Computed values

At the DFT-LDA level, TaSn$_2$S$_2$Se$_4$ (P3m1) shows a DOS within ~0.4 eV of E$_F$ of 0.275 states/eV per atom.

At the HISS level, RuCo$_2$Rh$_3$Al$_6$ (Pmm2) shows a DOS within ~0.4 eV of E$_F$ of 0.119 states/eV per atom.